Simulation summary

Calculations on BaSb2B2O7 (space group R32) with PET-OMAD-S (machine-learned potential) yield a polycrystalline shear modulus in the Voigt-Reuss-Hill approximation of 17.71 GPa, an E_Hill of 49.46 GPa, an elastic stiffness constant C11 of 145.1 GPa, an elastic stiffness constant C12 of 87.68 GPa, an elastic stiffness constant C13 of 45.72 GPa and an elastic stiffness constant C33 of 99.91 GPa.

Calculations on Rb₃Cl₂Br (space group P-3m1) with DFT-LDA yield a cell volume per atom of 33.8 Å³/atom.

Calculations on rhombohedral aluminum carbide ([1-100] axis strained uniaxially by -3%) with HSE yield a calculated electronic band gap of 1.77 eV. In the lab, unstrained Al4C3 (R-3m) shows a band gap of 2.0 eV (approximate value).

With GGA-PBEsol, we obtain for Cs₂NaAlH₆ (space group Fm-3m) a mean high-frequency relative permittivity of 3.895, a n_avg (long-wavelength limit, mean over directions) of 1.974 and a Δn (ne − no) of 0.000.

With Stillinger-Weber (force field), we obtain for Zn6S5Se (space group R3m) a cell volume per atom of 20.3 Å³/atom.

Calculations on ordered Sn₀.₁₂₅Ge₀.₁₂₅Si₀.₇₅ (space group Pmm2) with vdW-DF2 yield a lowest q = 0 optical phonon frequency ν_opt (minus sign if imaginary) of 73.51 1/cm.

With optPBE-vdW, we obtain for AlGeTe₃ (space group P-31m) (constrained to the AlSiTe₃ lattice) a lowest q = 0 optical phonon frequency ν_opt (minus sign if imaginary) of 53.05 1/cm.

With GGA-PBEsol, we obtain for Al₄Sn (space group I4/m) a bulk modulus K of 66 GPa.

Calculations on MgLa₂Al (space group Fm-3m) with SG4 yield a cell volume per atom of 27.8 Å³/atom.

Calculations on In₂SnF₄ (space group I4/mmm) with rVV10 yield a calculated density of 5.208 g/cm³, a ⟨dNN⟩ of 2.492 Å, a lattice parameter a of 4.115 Å, a lattice parameter c of 15.98 Å and an average Sn-site bond length (8 nearest neighbors) of 2.535 Å.

With mBJ, we obtain for ordered CaSe₀.₂₅Te₀.₇₅ (space group Cmmm) an orientationally averaged effective hole mass (harmonic average) of 0.450 m0.

With rMS-RPBEl, we obtain for YTiPt (space group P4/nmm) an electronic DOS in a window of about ±0.2 eV centered on the Fermi energy of 1.056 states/eV per atom.

With HSE, we obtain for IrLiIn₂ (space group Fm-3m) (constrained to the IrRhIn₂ lattice) an electronic DOS in a window of about ±0.2 eV centered on the Fermi energy of 0.297 states/eV per atom and a mean Fermi velocity ⟨vF⟩ of 11.06 10⁵ m/s.

Calculations on InGa₂P₃ (space group I-4m2) (ε_biax = -3% in the (001) plane) with HSE yield a calculated Eg^dir of 2.247 eV.

With HSE, we obtain for Fr₂CsCuF₆ (space group Fm-3m) an orientationally averaged effective hole mass (harmonic average) of 1.600 m0, a polycrystalline shear modulus in the Voigt-Reuss-Hill approximation of 10.27 GPa, an E_Hill of 27.83 GPa, an elastic stiffness constant C11 of 62.19 GPa, an elastic stiffness constant C12 of 16.84 GPa and an elastic stiffness constant C44 of 5.65 GPa.

Calculations on HfTaAl₂ (space group P4/mmm) with GGA-PBEsol (remark: without LO-TO splitting) yield a highest-frequency Γ mode without LO–TO splitting of 318 1/cm.

Calculations on hcp Ru (space group P63/mmc) (+3% uniaxial strain along [0001]) with r²SCAN (remark: without LO-TO splitting) yield a highest-frequency Γ mode without LO–TO splitting of 213 1/cm.

With r²SCAN, we obtain for Mg₂GaBiO₆ (space group R3) (ε_biax = -1.5% in the (10-10) plane) a lattice parameter c of 13.73 Å, a calculated density of 6.550 g/cm³, a ⟨dNN⟩ of 1.985 Å, a shortest Mg–neighbor distance in the first coordination shell of 2.001 Å, a maximum first-shell bond length around magnesium of 2.157 Å and a lattice strain perpendicular to the (10-10) planes of 1.146 %.

With PET-MAD-S 1.6 (machine-learned potential), we obtain for Rb₂CaCdAs₂ (space group P-4m2) a ΔHf of -0.84 eV per atom.

Calculations on ordered Ge₀.₅Si₂.₅C (space group R3m) with GGA-PBEsol (remark: without LO-TO splitting) yield a highest-frequency Γ mode without LO–TO splitting of 738 1/cm.

Calculations on C₃Si₄Ge₇ (space group R3m) with r²SCAN yield an electronic DOS in a window of about ±0.4 eV centered on the Fermi energy of 0.064 states/eV per atom.

Calculations on C₆H₄ClNO₂ (space group P1) (P = 2 GPa) with HSE06+D3(BJ) yield a calculated electronic band gap of 4.09 eV.

Calculations on ordered Cd₀.₅Hg₀.₅S₀.₅Te₀.₅ (space group R3m) (ε_biax = -1.2% in the (10-10) plane) with HISS yield a calculated Eg^dir of 0.220 eV, a ΔE vs. the undeformed cell of 2.256 meV per atom and an average in-plane stress (σxx + σyy)/2 (tensile > 0) of -0.982 GPa.

With BEEF-vdW, we obtain for Ba₂Rh (space group P6₃mc) a ΔHf of -0.23 eV per atom.

Calculations on LaAsTe (space group P4/nmm) with MACE-MPA-0 (machine-learned potential) yield a ΔHf of -1.28 eV per atom.

Calculations on Li₂HgSe₂ (space group I4/mmm) with sX-LDA yield a calculated Eg^dir of 1.014 eV.

With DD-r2SCANH, we obtain for ZnHfN₂ (space group I-42d) a calculated electronic band gap of 3.53 eV.

Calculations on ZrAs₂O₆F₂ (space group P-3m1) (constrained to the ZrP₂O₆F₂ lattice) with HSE06+D3 yield a calculated Eg^dir of 6.233 eV.

With r²SCAN, we obtain for CaHfGeO₅ (space group C2/c) (ε_biax = +2% in the (001) plane) a cell volume per atom of 13.6 Å³/atom.

With LAK, we obtain for RaIn₂Br₆ (space group R3) a calculated electronic band gap of 3.12 eV.

Calculations on Sr2Sc3InO8 (space group Cm) (+0.75% biaxial strain in the (100) plane) with r²SCAN (remark: without LO-TO splitting) yield a highest-frequency Γ mode without LO–TO splitting of 650 1/cm.

With SevenNet-l3i5+D3(BJ) (machine-learned potential), we obtain for LaAuSO₂ (space group P2₁) a ΔHf of -1.46 eV per atom.